Calculations on Ag2AsPN4 (I-4) with PET-OMAD-S (machine-learned potential) yield a bulk modulus B0 of 162 GPa.
With SevenNet-l3i5 (machine-learned potential), we obtain for Cs3Ag2Br (P4/mmm) a bulk modulus B0 of 12 GPa.